Simulation summary

formula	symmetry	system	method	remark	result
TiW₄(0001) surface	R3̄m	13.8 Å film	revPBE	doubtful: it includes the strain energy of another functional's geometry	γ_surf 3.34 J m⁻²
GeS	-	sheet	PBEsol	-	calculated widest band gap in the vicinity of the Fermi level 1.601 eV; calculated energy of the lowest unoccupied state relative to the highest occupied state 1.601 eV
TaW2N3	P-6m2	-	PBE	-	mean atomic volume 10.5 Å3/atom
HfTi₅N₆	P1̄	C substitutional on N (next to 2 Hf and 4 Ti), 1 in 12	PBEsol	-	DOS within ~0.4 eV of EF 0.386 states/eV per atom